{"compound": "Y2InAl3", "space_group": "P63/mmc", "method": "r2SCAN", "ρ [g/cm3]": 4.84, "energy above the convex hull of competing phases [meV/atom]": 50, "E_coh per atom [eV atom⁻¹]": 4.10, "electronic DOS g(EF) [per eV per atom]": 0.57}
{"compound": "Y2TiSiO7", "space_group": "Pm", "method": "r2SCAN", "magnetic moment per atom [μB/atom]": 0.0}